Task: estimate the PET-OMAD-S (machine-learned potential) result for Sn₃Te₂S₂ in C2/m.
Answer: energy of formation -0.32 eV per atom

Task: estimate the LDA result for ScAuGa in P6₃/mmc (remark: doubtful: it includes the strain energy of another functional's geometry).
Answer: energy of formation -0.78 eV per atom

Q: What does HSE06 give for PtNi₂Cu₅ in I4/mmm (remark: doubtful: it includes the strain energy of another functional's geometry)?
A: The energy of formation is 0.01 eV per atom.

Q: What does r2SCAN give for Hf₄IrAs in P4/mcc?
A: The energy of formation is -0.79 eV per atom.

Task: estimate the r2SCAN+SOC result for MgPt₅Ag₂ in I4/mmm (remark: doubtful: it includes the strain energy of another functional's geometry).
Answer: energy of formation -0.28 eV per atom

Task: estimate the r2SCAN result for HfTi₃C₄ in Cmce.
Answer: energy of formation -0.57 eV per atom

Q: What does r2SCAN give for Y₂AuP₂O in C2/m?
A: The energy of formation is -1.89 eV per atom.

Task: estimate the r2SCAN+D3(BJ) result for Sc₄RuZn in P4/mmm.
Answer: energy of formation -0.38 eV per atom